PBE0-D3(BJ)//ωB97X-D3(BJ) predicts that the gas-phase dissociation nPrNH2 → CH3CH2CH2NH + H (parent molecule: propylamine) (remark: not checked against measurements) has an energy required to break the bond at T = 0 K of 4.04 eV.